First-principles data

At the optB86b-vdW level, InScN₂ [No. 166] shows a formation energy from the elements of -0.98 eV per atom.
At the HSE level, NbHfC₂ [No. 166] (+2% biaxial strain in the (11-20) plane) shows an average band velocity magnitude at EF of 7.270 10⁵ m/s.
At the r²SCAN level, ScInO₃ [No. 155] shows a mass density of 5.636 g/cc, a mean NN distance of 2.097 Å, a unit-cell parameter a of 5.410 Å, a unit-cell parameter c of 14.49 Å and a mean bond length between the Sc site and its 6 nearest neighbours of 2.134 Å.
At the r²SCAN level, Ti4GaC2S [P-6m2] shows a unit-cell parameter a of 3.136 Å, a unit-cell parameter c of 12.27 Å, a mass density of 5.042 g/cc and a mean NN distance of 2.261 Å.
At the SOGGA11 level, AlCuPdIr [No. 216] shows a volume per atom of 13.8 A^3/atom.
At the GGA-PBEsol level, AlTiHf₂C₄ [No. 47] shows an electron-phonon resistivity at 300 K of 24.2 micro-ohm cm.
According to r²SCAN, LuYF₂Cl₄ [No. 5] has a formation energy from the elements of -3.20 eV per atom.
According to PBEsol+D3(BJ), Cu2In [C2/c] (+2.4% biaxial strain in the (010) plane) has a mean density of states in a window of roughly ±0.2 eV centred on EF of 0.284 states/eV per atom.